{"compound": "polar Pca2₁ phase of HfO₂ with 6.25 cat.% La and 6.25 cat.% P", "system": "no applied stress, random alloy modelled by one Hf₂₈La₂P₂O₆₄ SQS, single-domain, axis convention: 1 the longest axis, 3 parallel to P on the fluorite-referenced branch", "method": "r²SCAN+rVV10", "remark": "not checked against measurements; the polar phase is strongly distorted", "33 component of the piezoelectric stress tensor e [C m⁻²]": -2.01, "31 component of the piezoelectric stress tensor e [C m⁻²]": -0.53, "32 component of the piezoelectric stress tensor e [C m⁻²]": -1.72, "15 component of the piezoelectric stress tensor e [C m⁻²]": 0.28, "24 component of the piezoelectric stress tensor e [C m⁻²]": 0.11}
{"compound": "orthorhombic Pca2_1 HfO₂ with Y and Ce on 6.25% and 3.12% of the cation sites and compensating V_O on 1.56% of the O sites", "system": "no applied stress, random alloy modelled by one Hf₂₉Y₂CeO₆₃ SQS, single-domain, axis convention: 1 the longest axis, 3 parallel to P on the fluorite-referenced branch", "method": "hybrid DFT (HSE06)", "remark": "not checked against measurements", "33 component of the piezoelectric stress tensor e [C m⁻²]": -1.18, "31 component of the piezoelectric stress tensor e [C m⁻²]": -1.55, "32 component of the piezoelectric stress tensor e [C m⁻²]": -1.34, "15 component of the piezoelectric stress tensor e [C m⁻²]": -0.22, "24 component of the piezoelectric stress tensor e [C m⁻²]": 0.53}
{"compound": "polar Pca2₁ phase of ZrO₂ with 3.12 cat.% Ga and 3.12 cat.% V", "system": "no applied stress, random alloy modelled by one Zr₃₀GaVO₆₄ SQS, single-domain, axis convention: 1 the longest axis, 3 parallel to P on the fluorite-referenced branch", "method": "r²SCAN+rVV10", "remark": "not checked against measurements", "33 component of the piezoelectric stress tensor e [C m⁻²]": -1.88, "31 component of the piezoelectric stress tensor e [C m⁻²]": -2.43, "32 component of the piezoelectric stress tensor e [C m⁻²]": -2.20, "15 component of the piezoelectric stress tensor e [C m⁻²]": -0.43, "24 component of the piezoelectric stress tensor e [C m⁻²]": 0.83}
{"compound": "wurtzite ZnO:Sc with 12.5% cation-site substitution and 6.25% of cation sites vacant for charge compensation", "system": "fully relaxed, single Zn₃₉Sc₆O₄₈ SQS, single domain", "method": "hybrid DFT (HSE06)", "remark": "not checked against measurements", "33 component of the piezoelectric stress tensor e [C m⁻²]": 1.45, "31 component of the piezoelectric stress tensor e [C m⁻²]": -0.37, "15 component of the piezoelectric stress tensor e [C m⁻²]": -0.30, "e31,f [C m⁻²]": -1.20}